{"formula": "Cs2NaErF6", "sg": "Fm-3m, cubic", "xc": "r2SCAN, Reuss's bound at 300 K", "bulk modulus in the Reuss approximation at T = 300 K from the r2SCAN meta-GGA [GPa]": 33.1}
{"formula": "Hf2BeGeTe", "sg": "P-6m2", "xc": "r2SCAN+rVV10, Reuss's bound at 300 K", "bulk modulus in the Reuss approximation at T = 300 K from the r2SCAN meta-GGA [GPa]": 120.8}